First-principles data

(101̄0)-oriented ordered Ba₀.₅Sr₀.₅ZnOSe surface [P3m1], top layer a half layer of Zn₂O₂, then BaSe, from the bulk band edges | HSE | ionization energy 5.25 eV
2H-WSe2 [P63/mmc], Sc on W's site | r²SCAN+rVV10 with HSE06 band edges (remark: further charges may be stable) | transition level above valence band (0/-1) 0.43 eV | transition level below conduction band (0/-1) 1.07 eV | transition level above valence band (-1/-2) 0.82 eV | transition level below conduction band (-1/-2) 0.68 eV
B1 titanium carbide, dilute lanthanum incorporated on the titanium sublattice | r²SCAN (remark: with a chemical potential of -1.96 eV for the replaced atom) | heat of solution from its element 5.38 eV
4H-silicon carbide, silicon-on-carbon antisite defect neighboring interstitial oxygen | HSE (remark: the host may rearrange around Si_C–O_i(+4); Si_C–O_i(+4) may not be converged) | transition level above valence band (+4/+2) 0.25 eV | transition level below conduction band (+4/+2) 2.89 eV
CdAl₄Sb₄S [R3m], antimony vacancy, site 3a at 0 0 0.95 | r²SCAN+rVV10 with HSE06 band edges (remark: further charges may be stable) | zero phonon line (electron capture at charge +1) 0.69 eV | relaxation energy (electron capture at charge +1) 0.46 eV | mean phonon energy (electron capture at charge +1) 14 meV | lower bound on the Huang Rhys factor (electron capture at charge +1) 33.6 | classical barrier to nonradiative capture (electron capture at charge +1) 0.03 eV
Ta₂Pd₃Se₈ [Pbam], palladium-on-tantalum antisite defect | HSE | transition level above valence band (+1/0) 0.38 eV | transition level below conduction band (+1/0) 0.86 eV | transition level above valence band (0/-1) 0.70 eV | transition level below conduction band (0/-1) 0.53 eV | transition level above valence band (-1/-2) 1.21 eV | transition level below conduction band (-1/-2) 0.02 eV
Y₀.₂₀₈La₁.₇₉₂O₃ [Ia3̄], randomly mixed alloy | HSE | calculated band gap 4.95 eV
Hf2Ru3Sb2 [R3m], (01-15) surface, ending in Hf over Ru and Sb, from the bulk band edges | r²SCAN | ionization energy 3.47 eV